DFT results

| Formula | Symmetry | Case | Functional | Remark | Result |
|---|---|---|---|---|---|
| YFe2SiGe | I4mm | - | HSE06 | doubtful: it relaxed to a cell whose proportions differ from the given one's by over 8% | V/N 16.5 A^3/atom |
| Sr5CaAg4Zn2 | C2/m | - | r2SCAN | - | density of states N(E) averaged over approximately E_F ± 0.4 eV 0.730 states/eV per atom |
| GeMgNi | P4/nmm, tetragonal | - | PBEsol | - | phonon-limited in-plane resistivity ρ_ab at 300 K 14.83 μΩ-cm; phonon-limited electrical resistivity ρ_c at 300 K 17.19 μΩ-cm; total EPC strength λ 0.426; electronic mean free path ℓ at 300 K 6.422 nm |
| AlGa2La4 | R-3m, rhombohedral | - | HSE06 | - | ΔE_f -0.44 eV per atom |
| Mg2NOSc6 | Fm-3m, cubic | - | PBEsol | - | polycrystalline longitudinal sound velocity 7.440 km/s; aggregate shear-wave velocity V_S 4.492 km/s; θ_D^el 566.8 K |
| vacancy-ordered double perovskite cesium hafnium bromide | Fm-3m, cubic | starting from the Fm-3m structure | PBEsol | without LO-TO splitting | ω_max(Γ) 198 cm-1 |
| TiVMoPt | F-43m | - | SCAN | - | ΔE_f -0.62 eV per atom |
| zincblende cadmium selenide | F-43m, cubic | biaxial ε_∥ = -3%, (111) plane | LDA | - | energy relative to the unstrained structure 14.96 meV per atom; half-trace of the in-plane stress tensor (compression negative) -2.892 GPa |
| AlGaAs2O8 | I-4m2 | - | HSE06 | doubtful: it includes the strain energy of another functional's geometry | excess enthalpy over a mechanical mixture of I41/amd GaAsO4 and I41/amd AlAsO4 2.769 meV per atom |
| zinc silicon nitride | I-42d, tetragonal | biaxial ε_∥ = +3%, (110) plane | HSE06 | - | minimum optical phonon frequency ω_min at the Γ point (imaginary modes negative) 171.8 cm-1 |
| MgPTl | P4/nmm, tetragonal | - | PBEsol | - | ΔE_f -0.28 eV per atom |
| C6HfSi3Ta2 | P3m1, trigonal | - | PBEsol | - | C33 365.5 GPa; C44 10.51 GPa; isotropic Poisson ratio (VRH) 0.385 |
| As2Ga5P3 | C2, monoclinic | - | r2SCAN | - | low-frequency dielectric constant 12.2 |
| Ag3Cu | Pmm2, orthorhombic | - | PBEsol | - | isotropic Poisson ratio (VRH) 0.375; polycrystalline longitudinal sound velocity 4.072 km/s; aggregate shear-wave velocity V_S 1.822 km/s; θ_D^el 245.6 K |
| Ca2Zn2GeSn | P-6m2 | - | SCAN+rVV10 | - | V/N 22.9 A^3/atom |
| AuCrSe2 | R3m | - | HSE06 | - | hole conductivity effective mass (directional harmonic mean) 0.316 m₀; largest local spin magnetic moment μ_spin 3.152 μB |